First-principles data

At the r2SCAN+SOC level, a (101)-oriented TiTa4Mo5 surface (space group P4/mmm, no. 123) (9.4 Å slab) (remark: doubtful) shows a DOS within ~0.2 eV of EF of 0.843 states/eV per atom.
According to DFT-PBEsol, a Zn atom occupying a Ga lattice site in AuGa2 (space group I4/mmm, no. 139) (1-in-16 doping, with -1% equibiaxial strain parallel to (001)) has a lattice constant a of 4.258 Å, a c-axis lattice parameter of 6.203 Å, a ⟨d⟩ from the doped site to its 4 NNs of 2.634 Å and a volume change per atom of -0.520 %.